Computed values

formula, case, functional, remark, result
elementary step cyclo[CCCCHCH]_ads → CCHCHCC_ads at the Al/Ir-terminated IrAl(110) surface, -, optB88-vdW//rev-vdW-DF2, not checked against measurements, ΔE of reaction with adsorbates at infinite separation -0.96 eV
elementary step cyclo[CCHCH2CH(O)CHCH]* → cyclo[CCHCHCH(O)CHCH]* + H* on the Ru(10-15) surface, -, rev-vdW-DF2, not checked against measurements, ΔE of reaction with adsorbates at infinite separation -0.59 eV
Si(CH3)3(N(CH3)2)* decomposition to Si(CH3)3* and N(CH3)2* over W(110), -, optB88-vdW//rev-vdW-DF2, not checked against measurements, ΔE of reaction with adsorbates at infinite separation -0.94 eV
step TiF4* + Al* → TiF3* + AlF* on Al3Ti(110) with Al termination, -, r2SCAN+rVV10//rev-vdW-DF2, this method puts whole depositions too far uphill; may include the slab's own magnetism, ΔE of reaction with adsorbates at infinite separation 0.44 eV
OH-terminated amorphous Al2O3 (7.2 OH nm⁻²), "reaction Si(nPr)Cl3 → Si(nPr)Cl2* + Cl* (Si(nPr)Cl3 = trichloro(propyl)silane), 1.11 nm² periodic slab model", rev-vdW-DF2//r2SCAN+rVV10, not checked against measurements; one patch of a glass that a learned potential made; the slab has a lower form, ΔE_rxn (separated reactants → adsorbed products) -0.25 eV
OH-terminated amorphous SiO2 (4.1 OH nm⁻²), "reaction MeSO3H → O3SMe* + H* (by O-H scission, opening one of the surface's Si-O bonds; MeSO3H = methanesulfonic acid), 1.45 nm² periodic slab model", optB88-vdW//r2SCAN+rVV10, not checked against measurements; one patch of a glass that a learned potential made; the slab has a lower form, ΔE_rxn (separated reactants → adsorbed products) -1.24 eV
"hydroxylated monoclinic ZrO2(-111), with 4.5 bridging OH per nm²", "reaction O-H* + Ru(tmm)(CO)3 → O-Ru(CO)3(tmm·H)* (Ru(tmm)(CO)3 = tricarbonyl(trimethylenemethane)ruthenium) at a full inhibitor layer of butylphosphonic acid (bound by BuPO3H2 + OH* → PC4H10O3* + H2O; 4.5 per nm²), less one molecule per cell,, 1.33 nm² cell", ωB97M-V//r2SCAN+rVV10, not checked against measurements; the reference layer relaxed to a lower form, ΔE_rxn (separated reactants → adsorbed products) 1.68 eV
dissociation of Al(Me-amd)Cl* into AlCl* and Me-amd* on Al/Co-terminated CoAl(110), "Me-amd: N,N'-dimethylacetamidinate", rev-vdW-DF2, this method puts whole depositions too far uphill, ΔE of reaction with adsorbates at infinite separation -0.07 eV
the reaction CCO* → CO* + C* on Rh(111), -, r2SCAN+rVV10//rev-vdW-DF2, not checked against measurements; the slab's lower magnetic state isn't used, ΔE of reaction with adsorbates at infinite separation -0.97 eV
OH-terminated amorphous HfO2 (6.7 OH nm⁻²), "reaction O-H* + HfCp(NMe2)3 → O-Hf(C5H5)(NMe2)2* + HNMe2 (HfCp(NMe2)3 = (cyclopentadienyl)tris(dimethylamido)hafnium) at a full inhibitor layer of methanethiol (bound by MeSH + OH* → CH3S* + H2O; 3.3 per nm²), less one molecule per cell,, 1.19 nm² periodic slab model", r2SCAN+rVV10, not checked against measurements; a spectator ligand has slipped on or left its metal; one patch of a glass that a learned potential made, ΔE_rxn (separated reactants → adsorbed products) -1.39 eV
reaction Al(N(CH3)2)2* → Al(N(CH3)2)* + N(CH3)2* on Al-terminated θ-CuAl2(001), -, RPBE//rev-vdW-DF2, this method puts whole depositions too far uphill, ΔE of reaction with adsorbates at infinite separation 0.31 eV
F transfer from adsorbed PF2 to the Ni/Si-terminated NiSi(010) surface (unit cell with b < a < c) to give PF* and F*, -, rev-vdW-DF2, not checked against measurements, ΔE of reaction with adsorbates at infinite separation -1.29 eV
reaction MoCp2Cl* → MoCp2* + Cl* on Mo(110), -, r2SCAN+rVV10//rev-vdW-DF2, this method puts whole depositions too far uphill, ΔE of reaction with adsorbates at infinite separation -0.31 eV
reaction Al(N(CH3)2)2(dmap)* → Al(N(CH3)2)(dmap)* + N(CH3)2* on Al/Ni-terminated NiAl(110), dmap: 1-dimethylamino-2-propoxide, r2SCAN+rVV10//rev-vdW-DF2, this method puts whole depositions too far uphill, ΔE of reaction with adsorbates at infinite separation 0.08 eV
reaction H2* → 2 H* on Si-terminated C54-TiSi2(111) precovered with 8.8 Si per nm², periodic surface cell of 1.36 square nanometres, RPBE//rev-vdW-DF2, not checked against measurements, ΔE of reaction with adsorbates at infinite separation -0.27 eV
amorphous Ta2O5 with 4.7 OH per nm², "reaction O-H* + MoCl5 → O-MoCl4* + HCl at a full inhibitor layer of bis(dimethylamino)dimethylsilane (bound by SiMe2(NMe2)2 + H* → SiC4H12N* + C2H7N; 3.1 per nm²), less one molecule per cell,, 1.27 nm² cell", r2SCAN+rVV10, not checked against measurements; one patch of a glass that a learned potential made; other bonds change too; the slab has a lower form, net reaction energy with reactants and products at infinite separation -0.92 eV